Within the free ion's multiplets, Tm2Ni2Cd3 in Cmmm is found to have a free f ion's effective moment at 300 K of 7.6 μB.